Calculated properties

compound, space group, system, theory, electron affinity [eV]
Y4ScAs5, I4/m, "(100) surface, 9.0 Å film", HSE06, 3.91
monoclinic ordered RbCl0.8I0.2 (100), No. 12, film 6.8 angstroms in thickness, LAK, 1.49
Rb3OI, P63/mmc, "(11-20) surface, 15.4 Å film", HSEsol+SOC, 0.89
monoclinic Cl2Se2Th, No. 12, "two-dimensional crystal, 3L", r2SCAN+D3(BJ), 4.45
rhombohedral H2HfSe, No. 166, "two-dimensional crystal, 2L", HSE12s+SOC, 4.59
Ca2LaSbO6, P21/c, "(001) surface, 4.1 Å film", r2SCAN+D4, 1.70
monoclinic FHfS2Tl (010), No. 11, film 5.5 angstroms in thickness, HSE06, 3.92
Cd3O2Cl2, P21/c, "(001) surface, 6.0 Å film", r2SCAN, 4.67
monoclinic Br6CaPb2, No. 12, "two-dimensional crystal, 2L", MS1, 3.49
orthorhombic BaS3Te (001), No. 62, film 5.5 angstroms in thickness, WC, 2.64
Rb2SrSnTe4, I-42m, "(001) surface, 11.9 Å film", PBEsol, 4.19
SeSi2, -, two-dimensional crystal, HSE06, 4.51